Computed values

r2SCAN+rVV10 gives Y3Bi2Se (P-3m1) (remark: metallic, and in good metals electrons carry most of the heat) a B/G of 1.63, a speed of sound (longitudinal) of 4.06 km s⁻¹, a transverse speed of sound of 2.36 km s⁻¹, an average sound velocity of 2.61 km s⁻¹, a ΘD of 255 K and a κph,min of 0.52 W/m·K.